* Fe7Al3 (C2/m): DFT (r2SCAN) average formation energy E_f for a vacancy set 1.53 eV